Calculated properties

When ordered MoSe$_{0.5}$Te$_{1.5}$ in No. 6 (under biaxial strain of +2% in the (001) plane, other dimensions fixed) is calculated with r2SCAN+D3(BJ), the mean NN distance is 2.681 angstrom, the minimum first-shell coordination distance d$_{min}$ of Mo is 2.526 angstrom and the longest Mo–X distance (X = first-shell neighbor) is 2.933 angstrom.
We ran DFT (LDA) on TiCo2Bi in Fm-3m (on the lattice of TiCo2Sn) and found that its mean NN distance is 2.572 angstrom and its mean distance between the bismuth site and the 8 closest atoms is 2.572 angstrom.